Simulation summary

WC predicts that tetragonal Hf3ZrPd2 (P4mm, no. 99) has a DOS within ~0.4 eV of EF of 0.688 states/eV per atom.
PBEsol predicts that rhombohedral Ru3Rh3Co (R3m, no. 160) has a DOS within ~0.4 eV of EF of 1.182 states/eV per atom, a spin polarization ratio near the Fermi energy of -6.70 % and a maximum local spin moment of 1.756 μ_B.
MS-PBEl predicts that a H_i^0 center in cubic V6IrAl (Pm-3, no. 200) (32-atom cell) has a DOS within ~0.4 eV of EF of 0.865 states/eV per atom.
v2-sregTM gives a H_i^0 center in tetragonal Sc5Sn2Sb (I4/mcm, no. 140) (32-atom cell) a DOS within ~0.4 eV of EF of 1.093 states/eV per atom.
PBEsol gives a V_Zn^0 center (site 2 of 3) in orthorhombic Pt2Cu3Zn3 (Pmmm, no. 47) (32-atom cell) a DOS within ~0.4 eV of EF of 0.272 states/eV per atom.
HSE06 gives a Ca_Hf center in tetragonal Co2HfSi2 (I4/mmm, no. 139) (1 in 5) a DOS within ~0.4 eV of EF of 0.268 states/eV per atom.
r2SCAN+rVV10 gives cubic TiFe2Ga (Fm-3m, no. 225) (remark: doubtful) a DOS within ~0.4 eV of EF of 0.924 states/eV per atom, a spin polarization ratio near the Fermi energy of -47.93 % and a maximum local spin moment of 2.521 μ_B.
PBEsol predicts that a N_S center (next to 4 Sc and 2 Sn) in tetragonal Sc2SnS4 (P4/mmm, no. 123) (6.25% N) has a DOS within ~0.4 eV of EF of 0.290 states/eV per atom.
LDA predicts that Ga substituting for Hg in HgGeTe (P3m1) (16.7% Ga) has a DOS within ~0.4 eV of EF of 0.334 states/eV per atom.
HSE06 gives an Au_Fe center in rhombohedral Mn3FeSi4 (R3, no. 146) (1 in 4) a DOS within ~0.4 eV of EF of 0.290 states/eV per atom, a spin polarization ratio near the Fermi energy of -13.12 %, a total magnetic moment per cell of 37.33 μ_B and a maximum local spin moment of 3.188 μ_B.
OFR2 predicts that a neutral Sr-on-Pt antisite (4-fold site) in Sr2Pt3AuAs4 (P-4m2) (40-atom cell) has a DOS within ~0.4 eV of EF of 0.333 states/eV per atom.
r2SCAN+rVV10 predicts that NbWTe4 (P-3m1) (remark: doubtful: a reported test of magnetic order or of stability may not show what is said of it) has a DOS within ~0.4 eV of EF of 0.448 states/eV per atom.
LDA gives a P_Se center in cubic La3Se4 (I-43d, no. 220) (12.5% P) a DOS within ~0.4 eV of EF of 0.570 states/eV per atom.
PBEsol gives CdZnSn2Sb4 (Ama2) a DOS within ~0.4 eV of EF of 0.180 states/eV per atom.
PBEsol predicts that a V_W^0 center (site 1 of 2) in orthorhombic TiW2NbO8 (Pmmm, no. 47) (36-atom cell) (remark: doubtful: the cell isn't fully relaxed) has a DOS within ~0.4 eV of EF of 0.382 states/eV per atom.
r2SCAN gives a Si_Ge center (next to 4 Ge and 4 Zr) in tetragonal ZrAuGe2 (P4/nmm, no. 129) (1 in 16) a DOS within ~0.4 eV of EF of 0.416 states/eV per atom.